Computed values

HSE06 hybrid DFT run on triclinic C₆H₉O₉P₃ [P1̄, no. 2] finished: computed band gap = 4.98 eV